{"compound": "a shorted capacitor of polar (Pca21) Hf0.5Zr0.5O2 (111) between Pt(111) electrodes", "system": "6 cation planes thick, ordered alloy, fcc Pt strained to fit the film, abrupt single-domain model, polarization counted from cubic fluorite, with Al in place of all the outermost cations and 1/2 O removed for each outermost cation at its top interface", "method": "PBEsol with a finer k-mesh on r2SCAN+rVV10 geometries", "remark": "not checked against measurements; an electrode reconstructed; an energy is sensitive to the k-mesh", "ΔE (Pup state minus P_down state) [J/m^2]": 0.15}
{"compound": "wurtzite AlN(0001) film sandwiched between Ti-terminated TiN(111) electrodes under short-circuit conditions", "system": "8 cation planes thick, rock-salt TiN strained to fit the film, abrupt single-domain model, with 1/3 N removed for each outermost cation at its top interface", "method": "LDA on r2SCAN+rVV10 geometries", "remark": "not checked against measurements", "ΔE (Pup state minus P_down state) [J/m^2]": 0.16}
{"compound": "wurtzite Al0.67Sc0.33N(0001) film sandwiched between Ti-terminated TiN(111) electrodes under short-circuit conditions", "system": "8 cation planes thick, ordered alloy with zigzag chains of the rarer cation, rock-salt TiN strained to fit the film, abrupt single-domain model, with Pt in place of the metal of the electrode's first plane at its top interface", "method": "PBEsol with a finer k-mesh on r2SCAN+rVV10 geometries", "remark": "not checked against measurements; the electrode is strained by up to 5.6%; an electrode reconstructed", "ΔE (Pup state minus P_down state) [J/m^2]": -1.95}
{"compound": "ferroelectric Pca2_1 Hf0.5Zr0.5O2(001) film sandwiched between Ta-terminated TaN(111) electrodes under short-circuit conditions", "system": "8 cation planes thick, ordered alloy, rock-salt TaN strained to fit the film, abrupt single-domain model, polarization counted from cubic fluorite, with 1/2 O added and 1/2 H added for each outermost cation at its top interface", "method": "LDA on r2SCAN+rVV10 geometries", "remark": "not checked against measurements; an electrode reconstructed", "ΔE (Pup state minus P_down state) [J/m^2]": 0.14}